Calculated properties

r²SCAN+rVV10 run on (101) surface of rutile (P42/mnm) GeO2, with water at a chemical potential of -1.5 eV from a free molecule's energy at 0 K, lowest termination found (remark: this method missed its lab check) finished: surface free energy = 1.75 J/m²